crystal & case & method & remark & result \\
\hline
the gas-phase reaction CrBr3 → CrBr2 + Br & - & PBE0-D3(BJ) & - & Cr-Br bond distance to the departing ligand in the reactant complex 2.269 angstrom; overall Wiberg-Mayer bond order between the leaving ligand and the rest of the complex 0.91; inverse compliance constant of the breaking bond 216 N/m; QTAIM charge of the leaving ligand in the reactant -0.47 e; bond snapping energy (electronic, unrelaxed fragments) 250 kJ/mol \\
AsH$_{3}$ adsorption complex on clean Ru(0001) & coverage 0.99 per nm², reacted: split into As (on Ru) and 3 × H (on Ru), 3 As-H bonds opened & r²SCAN+rVV10 & this method missed its lab check; other products may be lower & adsorption energy of the reacted state relative to the gas-phase molecule (negative if exothermic) -4.65 eV \\
bare Ag(111) & ordered monolayer of the thiol C4H10S (R-SH → RS* + ½ H2, R = butyl), 4.63 molecules per nm², 1 per cell & r²SCAN+rVV10 on rev-vdW-DF2 geometries & not checked against measurements; without the metal adatoms that real thiolates bind & per-molecule reaction energy ΔE$_{r}$ (from the uncoated surface and gaseous reactant, ΔE$_{r}$ < 0 favorable) -1.11 eV \\
Cl-terminated (-111) surface of monoclinic HfO$_{2}$ with 9.2 Cl atoms per nm² & reaction HfI3* + Cl* → Hf vacancy + HfClI3(g) at a top Hf atom (originally bonded to 4 O and 3 Cl), 1.31 nm² cell & HSE06-D3(BJ)//r²SCAN+rVV10 & not checked against measurements; includes the strain of a crowded layer; may include a rearrangement of the surface & desorption energy (E$_{des}$) of the etch product 2.04 eV \\
bare Cu(111) versus AlN(0001), with NH$_{2}$ on three in four of the top Al atoms and NH$_{3}$ on the rest & initial uptake of HfCl4 with no inhibitor, precursor at 10 Pa & transition-state theory on optB88-vdW//r²SCAN+rVV10 (no better than guessing on published processes) & r2SCAN+rVV10 missed its lab check on sticking probabilities; first steps on ideal surfaces, not a film's selectivity; the limits are for a further step that takes 1 s or no time; this approach missed its lab check on selectivity & lower limit of the common logarithm of the Cu(111)-to-AlN uptake-rate ratio at 150 °C -8.0; lower limit of the common logarithm of the Cu(111)-to-AlN uptake-rate ratio at 250 °C -9.3; lower limit of the common logarithm of the Cu(111)-to-AlN uptake-rate ratio at 350 °C -9.6; upper limit of log10 of the uptake rate on Cu(111) over that on AlN at 150 °C 0.0; upper limit of log10 of the uptake rate on Cu(111) over that on AlN at 250 °C 0.3; upper limit of log10 of the uptake rate on Cu(111) over that on AlN at 350 °C 0.9 \\
dissociation of adsorbed CH$_{3}$NH$_{2}$ into adsorbed CH$_{3}$NH and H on Co(0001) & - & harmonic transition-state theory on RPBE//rev-vdW-DF2 & - & log10 k$_{fwd}$ (s⁻¹) at 200 °C 0.7; log10 k$_{fwd}$ (s⁻¹) at 300 °C 2.9; log10 k$_{fwd}$ (s⁻¹) at 400 °C 4.4; common logarithm of the rate constant of the back reaction in s⁻¹ per site, at 300 °C and unit coverages 3.6; log10 γ at 300 °C, γ = reaction probability per gas-surface collision -11.0 \\
gas-phase reaction SiHCl$_{3}$ + HI → SiCl$_{3}$I + H$_{2}$ & - & r²SCAN-D4//ωB97X-D3(BJ) & - & ΔH$_{r}$(T = 298 K) -59.5 kJ/mol \\
reactant complex of the gas-phase reaction Ru(C2H5)Cp(CO)2 + Si(OH)4 → Ru(OSi(OH)3)(C2H5)(CO)2 + CpH & singlet; second reactant: a molecular model of a silanol, in a model with no Si-H; surface modeled: silica & ωB97M-V//ωB97X-D3(BJ) & not checked against measurements & enthalpy relative to the separated reactants at 298 K -26.5 kJ/mol \\
short-circuited Mo(110)/Pca2_1-Hf$_{0.5}$Zr$_{0.5}$O$_{2}$(001)/Mo(110) heterostructure & 8 cation planes thick, ordered alloy, bcc Mo strained to fit the film, abrupt single-domain model, polarization counted from cubic fluorite, with La in place of all the outermost cations and 1/2 O removed for each outermost cation at its top interface, polarized toward the top interface & r²SCAN+rVV10 & the same calculation in HSE06 missed its lab check & electron Schottky barrier height with polarization pointing away from the interface 1.57 eV; electron Schottky barrier height with polarization pointing toward the interface 1.47 eV; hole barrier height for polarization directed away from the interface 3.02 eV; hole injection barrier at the electrode to which the polarization points 3.11 eV \\
a-TiO$_{2}$ slab with 4.1 surface OH per nm² & reaction EtOH → OEt* + H* (by O-H scission; EtOH = ethanol), 1.46 nm² cell & r²SCAN+rVV10 & one patch of a glass that a learned potential made & d(H–O) of the new bond in the product 0.98 angstrom; d(O–Ti) of the new bond in the product 1.77 angstrom \\
individual Rh ad-atom on Rh(111) whose topmost layer has one in four atoms replaced by Ti & - & PBEsol & the added element's arrangement is assumed & shortest distance to an Rh atom at the transition state of the lowest-barrier hop 2.39 angstrom; height h at the TS of the most favorable hop, above the top atom of the clean surface 1.90 angstrom; Bader charge at the saddle point for the most favorable hop -0.17 e; unsigned Hirshfeld spin moment of the adatom in the transition state for the easiest hop 0.00 μB \\
Si$_{2}$H$_{6}$ on the hydroxylated (-111) facet of monoclinic-phase ZrO$_{2}$ bearing 4.5 bridging OH nm⁻² & coverage 0.75 per nm², intact & r²SCAN+rVV10 & a bond of the surface opens & d$_{min}$(H_ads-Zr_surf) 2.04 angstrom; d$_{min}$(Si_ads-O_surf) 1.85 angstrom; largest Δr(Si–H) upon adsorption 0.186 angstrom; largest Si-Si bond length change, adsorbed minus free molecule 0.041 angstrom \\
Al adatom defect in free-standing monolayer GaSe & - & rev-vdW-DF2 & a carrier spreads over the cell; not checked against measurements & neutral defect formation energy referenced to fcc Al 2.21 eV \\
aqueous conversion of [TiO(H3PO4)(H2O)4]²⁺ (distorted octahedral, singlet, ligand bound by 1 phosphoryl O, protonated at phosphoryl O ×3) to [TiO(H3PO4)(H2O)5]²⁺ (pentagonal bipyramidal, singlet, ligand bound by 1 phosphoryl O, protonated at phosphoryl O ×3) & balanced by liquid water; ligand, in any protonation state: phosphate & ωB97M-V/SMD//B3LYP-D4 with no outer waters & not checked against measurements & standard ΔG at 25 °C 23.5 kJ/mol \\
(10-14) surface of CoCl$_{2}$ & reaction Co(HCOO)* + Cl* + HCOOH(g) → Co(HCOO)2* + HCl(g) at a top Co atom (originally bonded to 5 Cl), 1.49 nm² cell & rev-vdW-DF2//r²SCAN+rVV10 & not checked against measurements & reaction energy for uptake of the ligand 0.45 eV \\
monoclinic gallium(III) oxide & C atom occupying a Ga lattice site (CGa), tetrahedral Ga site, charge +1, C relaxed off the site, no free-carrier scattering, 1e20 defects/cm³ & PBEsol (partly with r²SCAN force constants) + T-matrix and Boltzmann transport & the same calculation in r2SCAN missed its lab check on dopants that give free carriers; the longest shear waves are probably too slow & average phonon-defect relaxation rate 1/τ at 1 THz, mass mismatch only 0.059 ns⁻¹ \\